We ran TASK on HfCo2Ni2In3 in P-4m2 and found that its density of states within about 0.2 eV of the Fermi level is 0.225 states/eV per atom, its spin polarisation near the Fermi level is 2.74 % and its largest spin moment on one atom is 1.585 μB.